First-principles data

Task: estimate the PBEsol result for Co3ZrHf2 (P4/mmm).
Answer: shear modulus (Hill average) 43.95 GPa, Young's modulus (Hill average) 120.4 GPa, elastic constant C11 200.3 GPa, elastic constant C12 109.6 GPa, elastic constant C13 140.3 GPa and elastic constant C33 215.5 GPa

Task: estimate the MACE-MPA-0 (machine-learned potential) result for GaAuHf (P-62m) (on the lattice of HfRhGa).
Answer: shear modulus (Hill average) 66.75 GPa, Young's modulus (Hill average) 182.4 GPa, elastic constant C11 316.5 GPa, elastic constant C12 181.8 GPa, elastic constant C13 204.8 GPa and elastic constant C33 246.3 GPa

Task: estimate the EAM (force field) result for CoPt2Cu (P4/mmm).
Answer: shear modulus (Hill average) 59.67 GPa, Young's modulus (Hill average) 163.8 GPa, elastic constant C11 311.4 GPa, elastic constant C12 147.8 GPa, elastic constant C13 193.2 GPa and elastic constant C33 239.2 GPa

Q: What does PET-OMAD-S (machine-learned potential) give for In4B3As7 (R3m)?
A: The shear modulus (Hill average) is 27.31 GPa, the Young's modulus (Hill average) is 72.16 GPa, the elastic constant C11 is 90.38 GPa, the elastic constant C12 is 42.89 GPa, the elastic constant C13 is 49.69 GPa and the elastic constant C33 is 164.7 GPa.

Task: estimate the PET-MAD-S 1.6 (machine-learned potential) result for Bi8AuPt3 (R-3).
Answer: shear modulus (Hill average) 28.05 GPa, Young's modulus (Hill average) 75.59 GPa, elastic constant C11 116.9 GPa, elastic constant C12 61.83 GPa, elastic constant C13 66.27 GPa and elastic constant C33 122.2 GPa

Task: estimate the PET-OMat-S+D3(BJ) (machine-learned potential) result for TiCu2MgTe4 (I-42m).
Answer: shear modulus (Hill average) 9.77 GPa, Young's modulus (Hill average) 27.62 GPa, elastic constant C11 61.17 GPa, elastic constant C12 49.30 GPa, elastic constant C13 48.87 GPa and elastic constant C33 64.69 GPa

Q: What does PET-OMAD-S (machine-learned potential) give for CaY3Zn8 (R3m)?
A: The shear modulus (Hill average) is 35.33 GPa, the Young's modulus (Hill average) is 89.86 GPa, the elastic constant C11 is 114.3 GPa, the elastic constant C12 is 42.22 GPa, the elastic constant C13 is 40.11 GPa and the elastic constant C33 is 116.6 GPa.

Q: What does r2SCAN give for BiCdRbBr6 (P312)?
A: The shear modulus (Hill average) is 4.73 GPa, the Young's modulus (Hill average) is 12.61 GPa, the elastic constant C11 is 27.05 GPa, the elastic constant C12 is 15.03 GPa and the elastic constant C13 is 9.68 GPa.

Q: What does PET-OMat-S (machine-learned potential) give for Cu2IrBa (R-3m)?
A: The shear modulus (Hill average) is 21.80 GPa, the Young's modulus (Hill average) is 59.03 GPa, the elastic constant C11 is 158.4 GPa, the elastic constant C12 is 78.92 GPa, the elastic constant C13 is 18.07 GPa and the elastic constant C33 is 99.32 GPa.

Q: What does r2SCAN give for AgHF2 (P6_3/mmc)?
A: The shear modulus (Hill average) is 1.94 GPa, the Young's modulus (Hill average) is 5.73 GPa, the elastic constant C11 is 44.88 GPa, the elastic constant C12 is 42.88 GPa and the elastic constant C13 is 49.91 GPa.

Q: What does MACE-MPA-0 (machine-learned potential) give for In2CoSc3 (P4/mmm)?
A: The shear modulus (Hill average) is 37.61 GPa, the Young's modulus (Hill average) is 96.70 GPa, the elastic constant C11 is 128.1 GPa, the elastic constant C12 is 32.99 GPa, the elastic constant C13 is 65.00 GPa and the elastic constant C33 is 94.69 GPa.

Task: estimate the r2SCAN result for Nb2LiNaTe4 (P-3m1) (on the lattice of NaLiNb2Se4).
Answer: shear modulus (Hill average) 66.23 GPa, Young's modulus (Hill average) 170.5 GPa, elastic constant C11 205.1 GPa, elastic constant C12 82.90 GPa and elastic constant C13 108.7 GPa